Calculated properties

Q: What does r²SCAN give for Au2MnZrSe4 [Fmm2] (remark: doubtful)?
A: The effective mass of electrons is 0.32 m0.

Task: estimate the LDA result for CdZr2Al [P4/mmm].
Answer: min. optical phonon freq. at Γ (imag. as negative) 105.2 cm^-1

Task: estimate the PET-OMAD-S (machine-learned potential) result for SnIrCa [#129] (at p = 4.5 GPa) (remark: without LO-TO splitting).
Answer: highest phonon wavenumber at q = 0 (without LO–TO splitting) 225 cm^-1

Q: What does OFR2 give for ZnPd2TiLa [#119]?
A: The volume is 19.3 Å³/atom.

Q: What does AM05 give for KBr2 [#12] (+4.5% (100) biaxial strain, out-of-plane dimension fixed)?
A: The min. optical phonon freq. at Γ (imag. as negative) is 23.95 cm^-1.

Task: estimate the HSE06 result for BiAg2NaBr3Cl3 [#1].
Answer: computed electronic band gap 3.69 eV

Q: What does r²SCAN+D3(BJ) give for Ba3SrTaNbO9 [P3m1]?
A: The average high-frequency dielectric constant is 4.193, the direction-averaged n(0) is 2.048 and the birefringence Δn (n_e − n_o) is -0.062.

Task: estimate the r²SCAN+rVV10 result for NbBiSr2O6 [#12].
Answer: hole effective mass (harmonic mean over directions) 0.453 m0

Task: estimate the SOGGA11 result for ordered In0.8Al0.2P0.2As0.8 [#44].
Answer: effective mass of electrons 0.03 m0

Task: estimate the LDA result for ZnAgCuGeS4 [#82] (remark: doubtful: it includes the strain energy of another functional's geometry).
Answer: formation energy per atom -0.48 eV per atom

Q: What does PET-MAD-S 1.6+D3(BJ) (machine-learned potential) give for AgNCO [P21/m] (-4.5% uniaxial strain along [100])?
A: The min. optical phonon freq. at Γ (imag. as negative) is 37.84 cm^-1.

Q: What does PBEsol give for Al7Ag [#225]?
A: The volume is 16.2 Å³/atom.

Q: What does HSE06+BSE give for cubic yttrium oxyfluoride [#216]?
A: The binding energy of the lowest Q = 0 exciton is 1.232 eV, the energy of the first bright exciton is 6.386 eV and the refractive index at 589 nm including excitonic effects is 1.960.
Measurements on YOF (orthorhombic) find a refractive index of 1.76 (at 589 nm).

Q: What does vdW-DF2 give for SnSrTeO6 [#149]?
A: The min. optical phonon freq. at Γ (imag. as negative) is 118.8 cm^-1.

Q: What does r²SCAN give for HgLaO6I [#149]?
A: The formation energy per atom is -1.34 eV per atom.

Task: estimate the HSE06 result for BaMgTe2 [R3m].
Answer: computed electronic band gap 2.11 eV

Q: What does EAM (force field) give for W8TaZr [#2] (remark: without LO-TO splitting)?
A: The highest phonon wavenumber at q = 0 (without LO–TO splitting) is 259 cm^-1.

Task: estimate the PBEsol result for In3AgSb2Te2 [#115] (+3% isotropic strain within the (001) plane).
Answer: volume 34.5 Å³/atom

Q: What does HSE12s+SOC give for Nb2TiPtS8 [#156]?
A: The D(E) averaged from about 0.4 eV below to about 0.4 eV above E_F is 0.300 states/eV per atom.

Task: estimate the SOGGA11 result for Si2C [I-4m2].
Answer: computed electronic band gap 0.00 eV

Task: estimate the WC result for PdAlSrGe2 [#119].
Answer: D(E) averaged from about 0.2 eV below to about 0.2 eV above E_F 0.242 states/eV per atom

Task: estimate the r²SCAN result for ordered Cd0.8Zn0.2S0.4Se0.6 [#44].
Answer: min. optical phonon freq. at Γ (imag. as negative) 36.97 cm^-1

Task: estimate the PBEsol result for Ca2SnF8 [C2/m] (+1.5% shear strain between [010] and [001]).
Answer: min. optical phonon freq. at Γ (imag. as negative) 102.0 cm^-1, average high-frequency dielectric constant 2.299 and direction-averaged n(0) 1.516

Task: estimate the r²SCAN+D4+SOC result for Cd3BeTe4 [#8] (remark: doubtful: it includes the strain energy of another functional's geometry).
Answer: formation energy per atom -0.48 eV per atom